1. SiO<sub>2</sub> [I4<sub>1</sub>/amd], at 8 GPa: DFT (LDA) (remark: doubtful: it includes the strain energy of another functional's geometry) enthalpy relative to the Ibam phase -475.5 meV per atom